Computed values

## bare W(110) vs. a-SiO2 (4.1 OH/nm²), initial uptake of tetrakis(ethylmethylamido)hafnium after the inhibitor aniline (100 Pa; a full layer wherever it stays), precursor at 10 Pa
transition-state theory on optB88-vdW//r2SCAN+rVV10 (no better than guessing on published processes) results
remark: r2SCAN+rVV10 missed its lab check on sticking probabilities; first steps on ideal surfaces, not a film's selectivity; one patch of a glass that a learned potential made; the slab has a lower form; this approach missed its lab check on selectivity; uptake on SiO2 may be too high; uptake on W(110) is rough
log10 of the uptake rate on W(110) over that on SiO2 (150 °C): -1.4
log10 of the uptake rate on W(110) over that on SiO2 (250 °C): -3.2
log10 of the uptake rate on W(110) over that on SiO2 (350 °C): -4.5